Simulation summary

[r2SCANh] scheelite-type ScVO4 (I41/a): net moment = 0.00 μB/atom
[DFT (r2SCAN)] Au4LaSr3 (No. 229): net moment = 0.00 μB/atom
[DFT (r2SCAN)] Sn3Co2S3 (No. 148): net moment = 0.00 μB/atom
[r2SCAN+U] quadruple perovskite Fe4Cu3GdO12: net moment = 0.00 μB/atom